Within ωB97M-V//ωB97X-D3(BJ), the gas-phase dissociative electron attachment e⁻ + ZnMe(NEt2) → Zn(NEt2)⁻ + CH3 (remark: not checked against measurements) is found to have a thermochemical threshold at 0 K of 1.97 eV.

Within CCSD(T)//ωB97X-D3(BJ), the gas-phase dissociative electron attachment e⁻ + SnH(OMe)2 → SnH(OMe) + OCH3⁻ (remark: not checked against measurements) is found to have a thermochemical threshold at 0 K of 0.25 eV.

Within CCSD(T)//ωB97X-D3(BJ), Cl atom elimination from CHFClBr upon gas-phase electron capture to leave the CHFBr⁻ anion (remark: not checked against measurements) is found to have a thermochemical threshold at 0 K of 2.03 eV.

Within CCSD(T)//ωB97X-D3(BJ), the dissociative (e,2e) ionization of gas-phase HfF3(NH2) to NH2⁺ and neutral HfF3 (remark: not checked against measurements) is found to have a thermochemical threshold at 0 K of 15.74 eV.

Within ωB97M-V//ωB97X-D3(BJ), the gas-phase dissociative ionization e⁻ + EtPO3H2 → CH3CHP(O)(OH)2 + H⁺ + 2 e⁻ (parent molecule: ethylphosphonic acid) (remark: not checked against measurements) is found to have a thermochemical threshold at 0 K of 17.65 eV.

the gas-phase dissociative electron attachment e⁻ + FSO3H → HOSFO + O⁻ (parent molecule: fluorosulfonic acid) was studied in B2GP-PLYP-D3(BJ)//ωB97X-D3(BJ) (remark: not checked against measurements), where its thermochemical threshold at 0 K equals 2.84 eV.

the AsF2 + O⁻ channel of DEA to gaseous AsOF2 was studied in r2SCAN-D4//ωB97X-D3(BJ) (remark: not checked against measurements), where its thermochemical threshold at 0 K equals 2.12 eV.

Within r2SCAN-D4//ωB97X-D3(BJ), Cl atom elimination from MnOCl upon gas-phase electron capture to leave the MnO⁻ anion (remark: not checked against measurements) is found to have a thermochemical threshold at 0 K of 2.44 eV.

the dipolar dissociation (DD) channel e⁻ + POBr2 → Br⁻ + [POBr]⁺ + e⁻ (gas phase) was studied in ωB97M-V//ωB97X-D3(BJ) (remark: not checked against measurements), where its thermochemical threshold at 0 K equals 8.39 eV.

the gas-phase ion-pair formation e⁻ + Hf(EtCp)(NMe2)3 → Hf(NMe2)3⁺ + EtCp⁻ + e⁻ was studied in ωB97M-V//ωB97X-D3(BJ) (remark: not checked against measurements), where its thermochemical threshold at 0 K equals 8.02 eV.

the gas-phase dissociative electron attachment e⁻ + Hf(NEt2)4 → Hf(NEt2)3 + NEt2⁻ was studied in ωB97M-V//ωB97X-D3(BJ) (remark: not checked against measurements), where its thermochemical threshold at 0 K equals 3.52 eV.

the gas-phase dissociative electron attachment e⁻ + MoCl3(NCMe)2 → MoCl2(NCMe)2 + Cl⁻ (NCMe: acetonitrile) was studied in B2GP-PLYP-D3(BJ)//ωB97X-D3(BJ) (remark: not checked against measurements), where its thermochemical threshold at 0 K equals -0.05 eV.